compound	symmetry	case	method	remark	result
hafnium zirconate (HfZrO<sub>4</sub>)	No. 7	Cr at the Hf position, net spin 2 μB at charge 0 and 3 μB at charge -1	HISS	such values missed their lab check	vertical photoluminescence energy for electron capture at charge 0 3.20 eV; vertical optical ionization energy, electron to the conduction band, initial charge state -1 5.95 eV
hexagonal lanthanum sesquioxide	-	vanadium at the La position, net spin 0 μB at charge +2 and 1 μB at charge +1	HISS	such values missed their lab check	vertical photoluminescence energy for electron capture at charge +2 1.81 eV; vertical optical ionization energy, electron to the conduction band, initial charge state +1 4.84 eV
elemental silicon (Si)	-	substitutional As dopant adjacent to a substitutional Pt dopant, net spin 1 μB at charge 0 and 2 μB at charge -1	HISS	the spin is unsure; such values missed their lab check	vertical photoluminescence energy for electron capture at charge 0 0.11 eV; vertical optical ionization energy, electron to the conduction band, initial charge state -1 0.38 eV; vertical optical emission energy, defect to valence band, charge -1 before capture 1.04 eV; vertical optical transition energy for hole ionization at q = 0 1.31 eV
aluminium nitride (AlN)	-	P at the N position, net spin 1 μB at charge +3 and 0 μB at charge +2	HSE06	the same atoms are lower as another defect; such energies were too low in their lab check	vertical photoluminescence energy for electron capture at charge +3 4.46 eV; vertical optical transition energy for hole ionization at q = +3 1.14 eV
corundum (aluminum(III) oxide)	-	Hg at the Al position, net spin 1 μB at charge +2 and 2 μB at charge +1	r²SCAN	one charge would lose its carrier to a band; such energies were too low in their lab check	vertical photoluminescence energy for electron capture at charge +2 6.44 eV; vertical optical transition energy for hole ionization at q = +2 0.71 eV
4H-carborundum	No. 186	B at the C position adjacent to a Si vacancy, on the hexagonal site of C and the quasi-cubic site of Si, net spin 1 μB at charge -2 and 0 μB at charge -3	HISS	the same atoms are lower as another defect; such values missed their lab check	vertical photoluminescence energy for electron capture at charge -2 0.25 eV; vertical optical ionization energy, electron to the conduction band, initial charge state -3 1.08 eV; vertical optical emission energy, defect to valence band, charge -3 before capture 2.60 eV; vertical optical transition energy for hole ionization at q = -2 3.43 eV
gallium mononitride (GaN)	-	Ta interstitial, net spin 1 μB at charge +2 and 0 μB at charge +1, in a metastable form at charge +2	HSE06	the same atoms are lower as another defect; such energies were too low in their lab check	vertical photoluminescence energy for electron capture at charge +2 0.47 eV; vertical optical ionization energy, electron to the conduction band, initial charge state +1 2.02 eV; vertical optical emission energy, defect to valence band, charge +1 before capture 1.19 eV; vertical optical transition energy for hole ionization at q = +2 2.75 eV
monoclinic zirconium(IV) oxide	No. 14	C at the O position, on the O site with 3 Zr neighbours at a mean 2.09 Å, net spin 1 μB at charge +5 and 0 μB at charge +4, in a metastable form at charge +4	r²SCAN	it has rearranged away from the named sites; one charge is never the lowest (negative U); such energies were too low in their lab check	vertical photoluminescence energy for electron capture at charge +5 0.78 eV; vertical optical ionization energy, electron to the conduction band, initial charge state +4 3.88 eV
baddeleyite-type hafnium(IV) oxide	-	S at the O position adjacent to an O vacancy, on the O site with 3 Hf neighbours at a mean 2.08 Å and the O site with 3 Hf neighbours at a mean 2.08 Å, net spin 1 μB at charge +3 and 0 μB at charge +2, in a metastable form at charge +2	DD-r2SCAN	it has rearranged away from the named sites; one charge is never the lowest (negative U); such values missed their lab check	vertical photoluminescence energy for electron capture at charge +3 3.73 eV; vertical optical ionization energy, electron to the conduction band, initial charge state +2 6.11 eV
rutile TiO2	P42/mnm	W on Ti's site, net spin 0 μB at charge +2 and 1 μB at charge +1	HSE06	depends on the cell's size; the host also self-traps holes; such energies were too low in their lab check	vertical optical emission energy, defect to valence band, charge +1 before capture 2.02 eV
gallium monoarsenide (GaAs)	-	Fe interstitial, net spin 4 μB at charge +2 and 3 μB at charge +1, in a metastable form at charge +1	r²SCAN	such energies were too low in their lab check	vertical photoluminescence energy for electron capture at charge +2 0.67 eV; vertical optical ionization energy, electron to the conduction band, initial charge state +1 0.94 eV; vertical optical transition energy for hole ionization at q = +2 0.29 eV
beta-trisilicon tetranitride	-	C at the Si position adjacent to C at the Si position, net spin 0 μB at charge 0 and 1 μB at charge -1, in a metastable form at charge -1	HSE06	one charge is never the lowest (negative U); the pair isn't bound at some charges; such energies were too low in their lab check	vertical photoluminescence energy for electron capture at charge 0 1.20 eV; vertical optical ionization energy, electron to the conduction band, initial charge state -1 3.06 eV; vertical optical emission energy, defect to valence band, charge -1 before capture 2.71 eV; vertical optical transition energy for hole ionization at q = 0 4.57 eV